LaScPt2Si2 in P-3m1; r²SCAN; ε″ (interband, 3 eV): 12; ε″ (interband, 5 eV): 9.6
monoclinic Cu8Pt2Rh in C2/m, no. 12; r²SCAN; ε″ (interband, 3 eV): 11; ε″ (interband, 5 eV): 5.2
cubic Al3Fe5 in Im-3m, no. 229; r²SCAN; ε″ (interband, 0.5 eV): 92; ε″ (interband, 0.75 eV): 44; ε″ (interband, 1 eV): 22; ε″ (interband, 1.25 eV): 17; ε″ (interband, 1.5 eV): 13; ε″ (interband, 2 eV): 12
orthorhombic MnErGe in Pnma, no. 62; r²SCAN; ε″ (interband, 3 eV): 11; ε″ (interband, 5 eV): 8.8